| compound | space group | system | method | remark | energy difference ΔE with respect to the Pmn21 ordered configuration [meV/atom] |
|---|---|---|---|---|---|
| SnSSe | Pmc21 | - | r2SCAN | doubtful: it includes the strain energy of another functional's geometry | 2.164 |
| Pb$_{3}$SnS$_{4}$ | P4/mmm | P4/mmm configuration | WC | doubtful: it includes the strain energy of another functional's geometry | -9.590 |